First-principles data

compound	symmetry	system	theory	remark	energy of substitution [eV]
Ca2Pt7GaP3	F222	Se substituting for P (4-fold site), 1 in 12	r2SCAN	-	0.69
Ti5Pd	Cmmm	Ta substituting for Ti (site 2 of 3), 1 in 20	r2SCAN	-	0.23
Al3As2P	Pm, No. 6	C_P (site 1 of 2), 1 of 8 replaced	MACE-MPA-0+D3(BJ) (machine-learned potential)	-	2.08
Br4Rb2Se	I4/mmm, No. 139	I_Br, 1 of 16 replaced	vdW-DF3-opt1	-	0.34
awaruite (FeNi3)	-	Na_Ni, 1 of 24 replaced	PBEsol	-	2.95
alpha-PbO2-type germanium oxide	Pbcn, No. 60	Pt_Ge, 1 of 16 replaced	r2SCAN+rVV10	-	3.89
Ag5Pd4Sn3	P3m1, No. 156	Cd_Ag (site 2 of 5), 1 of 20 replaced	r2SCAN-L	doubtful: it includes the strain energy of another functional's geometry	-0.07
wurtzite GaP	P63mc	Cl substituting for P, 1 in 18	r2SCAN	-	2.29
Ga2PSb	P1	Cd substituting for Ga (site 4 of 6), 1 in 12	TM	doubtful: it includes the strain energy of another functional's geometry	1.03
InAlAsSb	P3m1	Sn substituting for In (next to 1 As and 3 Sb), 1 in 8	LDA	doubtful: it includes the strain energy of another functional's geometry	0.65
rock salt magnesium selenide	-	Sn_Mg, 1 of 27 replaced	MACE-MPA-0 (machine-learned potential)	-	2.20
AlB5N6	C2, No. 5	Ge_B (site 2 of 3), 1 of 20 replaced	SevenNet-0+D3(BJ) (machine-learned potential)	-	2.72
Cu2O4SnZn	Pmm2, No. 25	Ga_Zn, 1 of 4 replaced	r2SCAN+D3(BJ)	-	-0.48
Hf3PtS8	C2/m	Bi substituting for S (site 3 of 4), 1 in 24	rVV10	doubtful	2.50
BaTiBi3	P63/mmc	Sr substituting for Ba, 1 in 6	r2SCAN	-	0.58
PdHgRh2O6	Cmmm	As substituting for O (2-fold site), 1 in 18	HSE06	-	2.47
La4Rh	I41/amd, No. 141	Ca_La, 1 of 24 replaced	r2SCAN+SOC	doubtful: it includes the strain energy of another functional's geometry	0.20
P2Ru4Y	P42/mnm, No. 136	Os_Ru, 1 of 16 replaced	vdW-DF2	doubtful: it includes the strain energy of another functional's geometry	0.37
Sb3Se4	R-3m	S substituting for Se (3-fold site), 1 in 16	SevenNet-l3i5 (machine-learned potential)	doubtful: it includes the strain energy of another functional's geometry	0.11
InPd7	Fm-3m, No. 225	Zn_In, 1 of 4 replaced	r2SCAN	-	0.60
AuLa2Ni4Sb3	P-4m2, No. 115	Hg_Au, 1 of 4 replaced	PBEsol	-	0.27
cubic perovskite rubidium trifluorocadmate	-	In_Cd, 1 of 7 replaced	SCAN	doubtful: it includes the strain energy of another functional's geometry	0.51
Ag3As2O8Sc	C2/m, No. 12	S_O (site 1 of 3), 1 of 16 replaced	PBEsol	-	2.55
Nb4ZnAlC2	P-6m2	W substituting for Nb (site 1 of 2), 1 in 16	PBEsol	-	0.95
In3MnPt12	P4/mmm, No. 123	Mg_In (site 1 of 2), 1 of 6 replaced	PET-OMat-S (machine-learned potential)	-	-0.87
tungsten digermanide (WGe2)	I4/mmm, No. 139	Re_W, 1 of 9 replaced	LDA	doubtful: it includes the strain energy of another functional's geometry	0.22
B6NbTa2	P-31m, No. 162	Pb_Ta, 1 of 6 replaced	BEEF-vdW	-	7.89
TiMo5Al2	P-4m2	Si substituting for Al, 1 in 8	SevenNet-0 (machine-learned potential)	-	-0.69
2H delafossite silver aluminium oxide	-	Se_Al, 1 of 8 replaced	r2SCAN+rVV10	-	10.18
barium silicide (BaSi2)	R-3m, No. 166	Sr_Ba, 1 of 8 replaced	r2SCAN	-	-0.03
BaCuSn	P-6m2, No. 187	Ag_Cu, 1 of 8 replaced	MACE-MPA-0 (machine-learned potential)	-	-0.22
Pt2Ru3	I4/mmm, No. 139	Ga_Pt, 1 of 10 replaced	PBEsol	-	-0.48